Simulation summary

Sc3Se2S (space group Immm, #71) was studied in r2SCAN, where its ε_2 at 3 eV excluding the intraband (Drude) term equals 1.2 and its ε_2 at 5 eV excluding the intraband (Drude) term equals 7.2.
Mg7Bi5 (space group C2/m, #12) was studied in r²SCAN+rVV10, where its ε_2 at 3 eV excluding the intraband (Drude) term equals 25 and its ε_2 at 5 eV excluding the intraband (Drude) term equals 7.0.
Nb6PtAl (space group Pm-3) was studied in r2SCAN, where its ε_2 at 3 eV excluding the intraband (Drude) term equals 18 and its ε_2 at 5 eV excluding the intraband (Drude) term equals 11.
Within r2SCAN, TiFeCoSn (space group F-43m, #216) is found to have an ε_2 at 3 eV excluding the intraband (Drude) term of 19 and an ε_2 at 5 eV excluding the intraband (Drude) term of 9.9.
Within r2SCAN, Pt2AuZn6 (space group Immm, #71) is found to have an ε_2 at 3 eV excluding the intraband (Drude) term of 7.7 and an ε_2 at 5 eV excluding the intraband (Drude) term of 4.1.
Ac2Sc2Ge2C (space group I4/mmm) was studied in r2SCAN, where its ε_2 at 0.5 eV excluding the intraband (Drude) term equals 20, its ε_2 at 0.75 eV excluding the intraband (Drude) term equals 18, its ε_2 at 1 eV excluding the intraband (Drude) term equals 15, its ε_2 at 1.25 eV excluding the intraband (Drude) term equals 22, its ε_2 at 1.5 eV excluding the intraband (Drude) term equals 27 and its ε_2 at 2 eV excluding the intraband (Drude) term equals 13.
Within r2SCAN, TiNi6Cu (space group P4/mmm, #123) is found to have an ε_2 at 3 eV excluding the intraband (Drude) term of 16 and an ε_2 at 5 eV excluding the intraband (Drude) term of 7.2.
Within r²SCAN+rVV10, BiAlSe2 (space group R-3m, #166) is found to have an ε_2 at 0.5 eV excluding the intraband (Drude) term of 0.00, an ε_2 at 0.75 eV excluding the intraband (Drude) term of 0.01, an ε_2 at 1 eV excluding the intraband (Drude) term of 0.37, an ε_2 at 1.25 eV excluding the intraband (Drude) term of 1.1, an ε_2 at 1.5 eV excluding the intraband (Drude) term of 2.1 and an ε_2 at 2 eV excluding the intraband (Drude) term of 6.6.
Y4MgAuZn2 (space group R-3m, #166) was studied in r2SCAN, where its ε_2 at 3 eV excluding the intraband (Drude) term equals 9.6 and its ε_2 at 5 eV excluding the intraband (Drude) term equals 4.5.
Within r2SCAN, Hf2Ru3Ir3 (space group Pmmm, #47) is found to have an ε_2 at 3 eV excluding the intraband (Drude) term of 15 and an ε_2 at 5 eV excluding the intraband (Drude) term of 14.
Within r2SCAN, Fe2B3 (space group P63/mmc, #194) is found to have an ε_2 at 3 eV excluding the intraband (Drude) term of 17 and an ε_2 at 5 eV excluding the intraband (Drude) term of 8.3.
Within r2SCAN, antiperovskite Ce3InC is found to have an ε_2 at 3 eV excluding the intraband (Drude) term of 11 and an ε_2 at 5 eV excluding the intraband (Drude) term of 9.6.
ordered Hf0.5Zr0.5Sb0.5As0.5 (space group P63mc, #186) was studied in r2SCAN, where its ε_2 at 3 eV excluding the intraband (Drude) term equals 16 and its ε_2 at 5 eV excluding the intraband (Drude) term equals 9.3.
Within r2SCAN, Pu2C3-type Yb2C3 is found to have an ε_2 at 0.5 eV excluding the intraband (Drude) term of 49, an ε_2 at 0.75 eV excluding the intraband (Drude) term of 38, an ε_2 at 1 eV excluding the intraband (Drude) term of 26, an ε_2 at 1.25 eV excluding the intraband (Drude) term of 17, an ε_2 at 1.5 eV excluding the intraband (Drude) term of 14 and an ε_2 at 2 eV excluding the intraband (Drude) term of 12.
LaTaB4 (space group P6/mmm, #191) was studied in r2SCAN, where its ε_2 at 0.5 eV excluding the intraband (Drude) term equals 33, its ε_2 at 0.75 eV excluding the intraband (Drude) term equals 33, its ε_2 at 1 eV excluding the intraband (Drude) term equals 34, its ε_2 at 1.25 eV excluding the intraband (Drude) term equals 33, its ε_2 at 1.5 eV excluding the intraband (Drude) term equals 28 and its ε_2 at 2 eV excluding the intraband (Drude) term equals 22.
Within r²SCAN+rVV10, Cs2PbAs2S6 (space group P-3m1, #164) is found to have an ε_2 at 3 eV excluding the intraband (Drude) term of 2.3 and an ε_2 at 5 eV excluding the intraband (Drude) term of 5.2.
Within r2SCAN, Sr2NiRh3Sb4 (space group P-4m2, #115) is found to have an ε_2 at 0.5 eV excluding the intraband (Drude) term of 57, an ε_2 at 0.75 eV excluding the intraband (Drude) term of 39, an ε_2 at 1 eV excluding the intraband (Drude) term of 31, an ε_2 at 1.25 eV excluding the intraband (Drude) term of 22, an ε_2 at 1.5 eV excluding the intraband (Drude) term of 12 and an ε_2 at 2 eV excluding the intraband (Drude) term of 9.1.
Within r2SCAN, ScAuGa (space group Pnma, #62) is found to have an ε_2 at 3 eV excluding the intraband (Drude) term of 12 and an ε_2 at 5 eV excluding the intraband (Drude) term of 9.5.
Within r2SCAN, ZrSi2-type TiGe2 is found to have an ε_2 at 3 eV excluding the intraband (Drude) term of 24 and an ε_2 at 5 eV excluding the intraband (Drude) term of 16.
Within r²SCAN+rVV10, Sn5Te6 (space group R-3m, #166) is found to have an ε_2 at 0.5 eV excluding the intraband (Drude) term of 48, an ε_2 at 0.75 eV excluding the intraband (Drude) term of 16, an ε_2 at 1 eV excluding the intraband (Drude) term of 6.0, an ε_2 at 1.25 eV excluding the intraband (Drude) term of 4.8, an ε_2 at 1.5 eV excluding the intraband (Drude) term of 13 and an ε_2 at 2 eV excluding the intraband (Drude) term of 45.
Within r2SCAN, La8CuAl2 (space group C2/m, #12) is found to have an ε_2 at 0.5 eV excluding the intraband (Drude) term of 95, an ε_2 at 0.75 eV excluding the intraband (Drude) term of 66, an ε_2 at 1 eV excluding the intraband (Drude) term of 45, an ε_2 at 1.25 eV excluding the intraband (Drude) term of 40, an ε_2 at 1.5 eV excluding the intraband (Drude) term of 35 and an ε_2 at 2 eV excluding the intraband (Drude) term of 25.
Within r2SCAN, YbCuSb2 (space group P4/nmm) is found to have an ε_2 at 3 eV excluding the intraband (Drude) term of 11 and an ε_2 at 5 eV excluding the intraband (Drude) term of 7.8.
Within r2SCAN, Ti2Mo6Al (space group C2/m, #12) is found to have an ε_2 at 0.5 eV excluding the intraband (Drude) term of 117, an ε_2 at 0.75 eV excluding the intraband (Drude) term of 93, an ε_2 at 1 eV excluding the intraband (Drude) term of 67, an ε_2 at 1.25 eV excluding the intraband (Drude) term of 52, an ε_2 at 1.5 eV excluding the intraband (Drude) term of 38 and an ε_2 at 2 eV excluding the intraband (Drude) term of 32.
Within r2SCAN, Fe3Sn (space group Pmmn) is found to have an ε_2 at 3 eV excluding the intraband (Drude) term of 15 and an ε_2 at 5 eV excluding the intraband (Drude) term of 7.2.
MgHf2Rh4Zn (space group R-3m) was studied in r2SCAN, where its ε_2 at 3 eV excluding the intraband (Drude) term equals 12 and its ε_2 at 5 eV excluding the intraband (Drude) term equals 13.
NbNiRhIn (space group F-43m, #216) was studied in r2SCAN, where its ε_2 at 0.5 eV excluding the intraband (Drude) term equals 28, its ε_2 at 0.75 eV excluding the intraband (Drude) term equals 22, its ε_2 at 1 eV excluding the intraband (Drude) term equals 31, its ε_2 at 1.25 eV excluding the intraband (Drude) term equals 36, its ε_2 at 1.5 eV excluding the intraband (Drude) term equals 28 and its ε_2 at 2 eV excluding the intraband (Drude) term equals 22.
Within r2SCAN, BaPdAuGa2 (space group P4/nmm, #129) is found to have an ε_2 at 0.5 eV excluding the intraband (Drude) term of 66, an ε_2 at 0.75 eV excluding the intraband (Drude) term of 53, an ε_2 at 1 eV excluding the intraband (Drude) term of 46, an ε_2 at 1.25 eV excluding the intraband (Drude) term of 28, an ε_2 at 1.5 eV excluding the intraband (Drude) term of 21 and an ε_2 at 2 eV excluding the intraband (Drude) term of 14.
TcAl4 (space group Cm) was studied in r2SCAN, where its ε_2 at 3 eV excluding the intraband (Drude) term equals 24 and its ε_2 at 5 eV excluding the intraband (Drude) term equals 16.
Pd3In2Bi2 (space group R-3m, #166) was studied in r²SCAN+rVV10, where its ε_2 at 3 eV excluding the intraband (Drude) term equals 13 and its ε_2 at 5 eV excluding the intraband (Drude) term equals 8.1.
Within r2SCAN, Ta4CuGe (space group I422, #97) is found to have an ε_2 at 3 eV excluding the intraband (Drude) term of 18 and an ε_2 at 5 eV excluding the intraband (Drude) term of 9.8.
Ag7Se (space group Fm-3m, #225) was studied in r2SCAN, where its ε_2 at 0.5 eV excluding the intraband (Drude) term equals 35, its ε_2 at 0.75 eV excluding the intraband (Drude) term equals 70, its ε_2 at 1 eV excluding the intraband (Drude) term equals 45, its ε_2 at 1.25 eV excluding the intraband (Drude) term equals 34, its ε_2 at 1.5 eV excluding the intraband (Drude) term equals 35 and its ε_2 at 2 eV excluding the intraband (Drude) term equals 13.
Sr2Cu3AuSb4 (space group P-4m2) was studied in r2SCAN, where its ε_2 at 3 eV excluding the intraband (Drude) term equals 14 and its ε_2 at 5 eV excluding the intraband (Drude) term equals 6.9.